Crystal & System & Functional & Remark & Result \\
\hline
TiF$_4$(g) + 4 SiH$_4$(g) → TiSi$_2$(s) + 2 SiF$_2$(g) + 8 H$_2$(g) & - & r2SCAN+rVV10//rev-vdW-DF2 & this method missed its lab check, putting depositions too far uphill & ΔE$_{rxn}$ (electronic) 2.19 eV; reaction free energy at 200 °C with each gas at 1 bar -0.85 eV; reaction free energy at 300 °C with each gas at 1 bar -1.42 eV; reaction free energy at 400 °C with each gas at 1 bar -2.01 eV \\
bare NiSi (010) substrate (Pnma axes, b < a, c) & Al atom (in C3H10AlN; bonded to H and N, and to Ni and Si of the surface) of reacted AlH3(NMe3) (split into C3H11AlN (on Ni and Si) and H (on Si)), at a coverage of 0.89/nm² & r2SCAN ΔSCF on r2SCAN+rVV10 geometries & its lab check passed, but had no case like this; the thin slab distorts; the surface is metastable, as it has a lower form; its calibration, in a metal, may not carry over; other products may be lower & E$_B$(Al 2p3/2) (E$_F$ = 0, calibrated to one experimental line) 73.60 eV \\
amorphous Si$_3$N$_4$, surface groups: 4.3 NH$_2$/nm² + 4.3 NH/nm² & reaction [C3H4F3S]* + MoO2Cl2 → Cl* + [C3H4F3S]MoO2Cl at a full inhibitor layer of CF3C2H4SH (bound by CF3C2H4SH + NH2* → C3H4SF3* + NH3; 3.4 per nm²), less one molecule per cell,, 1.16 nm² periodic slab model & r2SCAN+rVV10 & not checked against measurements; its edge-sharing tetrahedra may be unusually reactive; one patch of a glass that a learned potential made; the reference layer relaxed to a lower form; the slab has a lower form & reaction energy between isolated reactants and isolated products 0.39 eV \\
Si(100)-(2×1), with one H on each dimer atom, after adsorbing 0.8 HF per nm² & removal of one surface atom as SiHF(g), 1.18 nm² cell & rev-vdW-DF2//r2SCAN+rVV10 & not checked against measurements; a rebuilt layer, which a real surface needn't reach; an upper bound & E$_{rem}$, lowest value among the sites found, any ligands sourced from the surface 3.77 eV \\